Simulation summary

r2SCAN+rVV10 run on Ba2GeTe5 (Cm) finished: ⟨q_Bader⟩(Ba) = 1.44 e, ⟨q_Bader⟩(Ge) = 0.31 e, ⟨q_Bader⟩(Te) = -0.64 e
DFT (r2SCAN) run on intermetallic La2AgAu3 (Fmmm) finished: ⟨q_Bader⟩(La) = 1.63 e, ⟨q_Bader⟩(Ag) = -0.46 e, ⟨q_Bader⟩(Au) = -0.93 e
DFT (r2SCAN) run on GdFe6Ga6 (Immm) finished: ⟨q_Bader⟩(Gd) = 1.44 e, ⟨q_Bader⟩(Fe) = -0.08 e, ⟨q_Bader⟩(Ga) = -0.16 e
r2SCAN+rVV10 run on C2H5F6N2Sb (P21/c) finished: ⟨q_Bader⟩(Sb) = 3.40 e, ⟨q_Bader⟩(C) = 0.71 e, ⟨q_Bader⟩(N) = -1.19 e, ⟨q_Bader⟩(H) = 0.38 e, ⟨q_Bader⟩(F) = -0.72 e